Calculations on Sr₂Pt₃Sn (R3̄m, no. 166) with PET-OMat-S (machine-learned potential) yield an elastic stiffness constant C44 of 27.62 GPa, a Poisson's ratio (Voigt–Reuss–Hill average) of 0.318, a speed of sound (longitudinal, polycrystalline) of 3.636 km s⁻¹, a polycrystalline shear wave velocity of 1.877 km s⁻¹ and a θD^el of 223.6 K.
Calculations on Y₂LuAlO (P4/mmm, no. 123) with MACE-MPA-0 (machine-learned potential) yield an elastic stiffness constant C44 of 60.32 GPa, a Poisson's ratio (Voigt–Reuss–Hill average) of 0.223, a speed of sound (longitudinal, polycrystalline) of 4.889 km s⁻¹, a polycrystalline shear wave velocity of 2.919 km s⁻¹ and a θD^el of 348.1 K.
Calculations on AgCo7 (P4/mmm) with PBEsol yield an elastic stiffness constant C44 of 121.7 GPa, a maximum local spin moment of 1.692 μB, a Poisson's ratio (Voigt–Reuss–Hill average) of 0.315, a speed of sound (longitudinal, polycrystalline) of 5.833 km s⁻¹, a polycrystalline shear wave velocity of 3.029 km s⁻¹ and a θD^el of 450.5 K.
Calculations on WRu₂Si (P4/mmm, no. 123) with PET-OMAD-S (machine-learned potential) yield an elastic stiffness constant C44 of 150.7 GPa, a Poisson's ratio (Voigt–Reuss–Hill average) of 0.294, a speed of sound (longitudinal, polycrystalline) of 6.054 km s⁻¹, a polycrystalline shear wave velocity of 3.268 km s⁻¹ and a θD^el of 457.7 K.
Calculations on spinel MgAl₂Se₄ with PBEsol yield an elastic stiffness constant C44 of 43.85 GPa, a Poisson's ratio (Voigt–Reuss–Hill average) of 0.321, a speed of sound (longitudinal, polycrystalline) of 4.956 km s⁻¹, a polycrystalline shear wave velocity of 2.547 km s⁻¹ and a θD^el of 302.8 K.
With PET-OMat-S (machine-learned potential), we obtain for La₂AgNiSb₂ (P6̄m2, no. 187) an elastic stiffness constant C44 of 39.15 GPa, a Poisson's ratio (Voigt–Reuss–Hill average) of 0.304, a speed of sound (longitudinal, polycrystalline) of 3.879 km s⁻¹, a polycrystalline shear wave velocity of 2.059 km s⁻¹ and a θD^el of 232.6 K.
Calculations on PtNiAl₂ (Fm3̄m, no. 225) with GAM yield an elastic stiffness constant C44 of 119.1 GPa and a Poisson's ratio (Voigt–Reuss–Hill average) of 0.331.
Calculations on CdZn₅Se₂Te₄ (P3m1, no. 156) with PET-OMAD-S (machine-learned potential) yield an elastic stiffness constant C44 of 18.33 GPa, a Poisson's ratio (Voigt–Reuss–Hill average) of 0.313, a speed of sound (longitudinal, polycrystalline) of 3.740 km s⁻¹, a polycrystalline shear wave velocity of 1.950 km s⁻¹ and a θD^el of 216.3 K.